Computed values

formula, symmetry, theory, theoretical Eg [eV], lab value
SnMg2SiP4, I-4, hybrid DFT (HSE06), 2.33, -
Rb2(NO2)Br, Pbca, HSE06+D3, 4.60, -
ZnSnTeO6, Pbcn, hybrid DFT (HSE06), 2.25, -
scheelite lithium lutetium fluoride, -, hybrid DFT (HSE06), 10.07, "band gap 10.4 eV (scheelite, single crystal)"